rock-salt SnTe(001) surface [#225], 15.7 Å slab
functional: PET-OMat-S (machine-learned potential)
E_surf: 0.1 J/m2